{"formula": "K2YO6I", "sg": "Fm-3m", "case": "+3% equibiaxial strain in (001)", "xc": "HSE06", "lowest zone-center optical phonon frequency (negative if imaginary) [cm-1]": 109.6}